Calculated properties

crystal & space group & case & functional & remark & result \\
\hline
TiTaTe4 (titanium tantalum telluride) & P2/m, no. 10 & - & r2SCAN+D4 & - & exfoliation energy per unit area 17.9 meV Å⁻²; exfoliation energy excluding the vdW contribution 6 meV Å⁻² \\
kieserite-type MgSeO4·H2O & C2/c, no. 15 & - & PBEsol, with faces that a learned potential relaxed and DFT didn't & - & formation energy of a 5 nm nanoparticle from MLIP-relaxed slabs (no DFT relaxation) -1.337 eV/atom \\
Ni2Cu2Zn3 & I4/mmm & - & r2SCAN & - & bulk modulus K 156 GPa \\
MgBe2Al2N4 & P-3m1 & - & derived from a search for surface states (r2SCAN) & - & surface-to-bulk band gap ratio (semilocal DFT) 94 % \\
intermetallic Li8Mg & I4/mmm, no. 139 & (301) surface plane & r2SCAN & - & E_vac − EF 3.29 eV \\
MnHPO3·H2O & Cc & - & r2SCAN+U+rVV10 & - & calculated direct gap Eg^dir 4.92 eV \\
SrMn3InAl7Te16 & P1, no. 1 & - & HSE06 & - & density 4.57 g/cm3; energy relative to the most stable decomposition products 61 meV per atom \\
B6AsP5 & P3m1 & - & HSE06 & - & calculated direct gap Eg^dir 3.39 eV; bandgap calculated with spin–orbit coupling (SOC) 1.54 eV \\
ordered PtGa1.5Al0.5 & Pn-3m, no. 224 & - & r2SCAN & - & atomic volume 17.3 A^3/atom \\
Ti3CuO & Cmcm & (010) surface & r2SCAN & - & E_vac − EF 3.80 eV \\
Bi2O3 & P-421c & ion: O, by: vacancy, directions: 3 & r2SCAN (on a learned potential's structures, which DFT didn't relax again where its forces were small, with any size correction from that potential's own relaxations) & - & Em (O vacancy, 3D) 0.82 eV \\
Mn2RuAg & I4/mmm & - & r2SCAN & - & ΔHf 0.05 eV/atom \\
Na8Al6Si6O25 & P23 & - & HSE06 & - & calculated direct gap Eg^dir 2.43 eV \\
InO(NO3) & P21/c, no. 14 & - & HSE06 & - & calculated bandgap 3.90 eV \\
CsScO(CN2) & P4/nmm, no. 129 & - & r2SCAN+rVV10 & - & net magnetic moment μ 0.00 μB/atom \\
CoIrB4 & Pmm2 & (110) surface & RPBE & on (110), next to B & final-state energy EFS for CO2 dissociation (adjacent fragments, RPBE) -0.50 eV \\